Simulation summary

HSE06 + Boltzmann transport with a constant relaxation time run on trigonal YAl₂Si₂ (space group #164), cell and coordinates from the r²SCAN meta-GGA (remark: the same calculation in r2SCAN missed its lab check on Hall coefficients for a constant mean free path; so anisotropic that a polycrystal's value can lie far from the mean) finished: ordinary Hall coefficient R0 at 295 K in a weak field parallel to a (negative for electron-like carriers) = -2.20 ×10⁻¹⁰ m³/C, low-field ordinary Hall coeff. (295 K, B ∥ c, n-type negative) = -2.24 ×10⁻¹⁰ m³/C, 295 K ordinary Hall coeff. (low field, avg. over directions, − for electrons, + for holes) = -2.21 ×10⁻¹⁰ m³/C
r2SCAN+rVV10 run on otherwise H-covered 4H-SiC(11-20), reaction BH3(g) → BH2* + H* (dissociative adsorption; BH2 goes to the C atom and H to the Si atom) at two bonded surface atoms (bare Si and bare C), 1.07 nm² cell finished: zero-point vibrational energy (ZPVE) correction to the reaction energy of the product relative to the separated reactants = 0.15 eV
r2SCAN + T-matrix and Boltzmann transport run on rhombohedral ZnInGaO₄ (space group #160), Nb_Ga center, ordered model, q = +2, n_def = 1×10²⁰ cm⁻³, without phonon-carrier scattering (remark: this method missed its lab check on dopants that give free carriers; the defect's scattering is probably a little low; the real, disordered material conducts heat much less well) finished: in-plane (⊥ c) lattice thermal conductivity at room temperature = 23.9 W m-1 K-1, c-axis lattice thermal conductivity κL at room temperature = 18.4 W m-1 K-1
harmonic transition-state theory on rev-vdW-DF2 run on reaction W((CH3)3CN)2(CH3NCH2)(N(CH3)2)* → W((CH3)3CN)2(N(CH3)2)* + CH3NCH2* on W(110) (remark: this method missed its lab check on barriers; the barrier may be too low, as DFT didn't follow the whole path; an earlier saddle may be higher) finished: log10 of the forward rate constant in s⁻¹ at 200 °C = 10.0, log10 of the forward rate constant in s⁻¹ at 300 °C = 10.6, log10 of the forward rate constant in s⁻¹ at 400 °C = 11.0, 300 °C reverse rate constant per site at unit coverages, log10(k/s⁻¹) = 2.6
ωB97M-V//ωB97X-D3(BJ) run on gaseous MoCl4(NH2)⁻, triplet, anion of: amidotetrachloromolybdenum (remark: the singlet is spin-contaminated, so the true gap is probably about twice this) finished: relative electronic energy of the singlet (triplet = 0) = 0.36 eV
PBEsol run on ZrO₂:Gd (Pca2₁, 6.25% cation-site substitution, 1.56% of O sites vacant for charge balance), (001)-oriented film at -1% biaxial strain, single Zr₃₀Gd₂O₆₃ special quasirandom structure, lowest unconstrained polarization-switching path found for 32 formula units (remark: not checked against measurements) finished: ΔEsw (switching barrier) = 18.7 meV per formula unit
r2SCAN with HSE06 band edges run on ferroelectric LiNbO₃, As_Li center, Δμi = 0 for all elements, relative to the elemental phases (remark: not checked against measurements) finished: formation energy with the Fermi level at midgap = 1.59 eV, equilibrium charge state for a mid-gap Fermi level = 4 e
RPBE//rev-vdW-DF2 run on CHC* on I-precovered Rh(111), 4.0 I nm⁻², in-plane cell area 1.01 nm² (remark: the same calculation in rev-vdW-DF2 missed its lab check on clean surfaces) finished: formation energy ΔEf with respect to gaseous CH₄ and H₂ = 3.93 eV, shift in adsorption energy vs. the clean surface (positive if weaker) = 0.73 eV
r2SCAN+rVV10 run on ferroelectric o-phase (Pca21) Hf₀.₅Zr₀.₅O₂ (001) layer between two grounded Mo (110) contacts, 8 cation planes thick, ordered alloy, bcc Mo strained to fit the film, abrupt single-domain model, polarization counted from cubic fluorite, with 1/2 H added for each outermost cation at its top interface, polarized away from the top interface, at the interface that the polarization points away from (remark: not checked against measurements) finished: interfacial H–Mo contact density (H in the film, Mo in the electrode) = 10.1 per nm², shortest H(film)–Mo(electrode) distance = 1.85 Å, average H(film)–Mo(electrode) contact distance = 1.99 Å, interfacial O–Mo contact density (O in the film, Mo in the electrode) = 18.9 per nm², shortest O(film)–Mo(electrode) distance = 2.08 Å, average O(film)–Mo(electrode) contact distance = 2.20 Å
RPBE//rev-vdW-DF2 run on reaction Ru(EtCp)(dmpd)* + O* → Ru(dmpd)* + cyclo[C(CH2CH3)(O)CHCHCHCH]* on Ru(10-15), dmpd: 2,4-dimethylpentadienyl (remark: the saddle is only one stage's, and another may be higher; a lower path, on which other bonds change too, may exist; the barrier may be far too high, as the path may not begin at the reactant's lowest pose; DFT didn't follow the whole path) finished: Ea relative to separately adsorbed reactants = 3.10 eV
r2SCAN+rVV10 run on atomic O adsorbed on chlorinated rutile TiO2(110), with 2.6 terminal Cl and 2.6 bridging Cl per nm², at an adsorbate coverage of 0.87 per square nanometre (remark: a bond of the surface opens) finished: slab deformation energy = 5.44 eV, interaction term of the adsorption energy, with adsorbate and surface in their deformed geometries = -8.46 eV, nonlocal dispersion contribution to the adsorption energy = -0.01 eV, zero-point energy change upon adsorption (ΔZPE) = 0.09 eV, maximum adsorbate vibrational wavenumber (harmonic approximation) = 716 cm⁻¹
rev-vdW-DF2 with HSE06 band edges run on GaSb, Tiᵢ center, Δμi = 0 for all elements, relative to the elemental phases (remark: an unsure finite-size correction; a lower state may be missing; not checked against measurements) finished: formation energy with the Fermi level at midgap = 1.45 eV, equilibrium charge state for a mid-gap Fermi level = 1 e
r2SCAN on r2SCAN+rVV10 geometries run on unsupported 5-cation-layer ZrO₂ (101) slab cleaved from the centrosymmetric orthorhombic Pbcn phase, indexed with a = 5.0 Å, b = 5.6 Å, c = 5.2 Å, no adsorbates (remark: not checked against measurements; the Pbcn crystal isn't quite a minimum; the film left that phase as it relaxed, and what it became depends on the search) finished: surface excess energy per unit area relative to the parent crystal, averaged over both sides = 1.516 J m-2, total energy relative to the bulk m-phase (P21/c) = 893.4 meV per cation, abs. face-to-face vacuum-level offset = 0.94 eV
HSE06 run on interstitial oxygen in amorphous indium gallium zinc oxide (In:Ga:Zn = 3:2:1), site whose q = 0 relaxed structure is a peroxide, In–O distances 2.13 and 2.27 Å to one O and 2.23, 2.25 and 2.34 Å to its partner (remark: a learned potential made the glass; not checked against measurements, and a related check on crystals missed; a single hole may be bound too weakly; one site in one model) finished: effective correlation energy U_eff = -0.67 eV
HSE06 on r2SCAN geometries run on amorphous Ga-Zn-O with Ga:Zn = 1:1, Ga atom (bonded to 4 O; to 5 O without the defect; 2.45 Å from the defect) at an O vacancy holding one H (charge +1; as H on metal; the missing O was bonded to 2 Ga and 2 Zn; nearest metals Zn at 1.8 Å, Zn at 2.0 Å, Ga at 2.5 Å, Zn at 3.0 Å and Ga at 3.0 Å) (remark: such values missed their lab check; a learned potential made the glass) finished: C_Q (e²qQ/h) of ⁷¹Ga = -17.6 MHz
r2SCAN+rVV10 run on TiCl₄ on TiN(111) covered by a full layer of F at the positions the next N atoms would take, molecular adsorbate, areal density 1.08 nm⁻² (remark: an idealized termination) finished: net atoms-in-molecules (Bader) charge on the adsorbate = -0.06 e, ΔWF on adsorption = 0.44 eV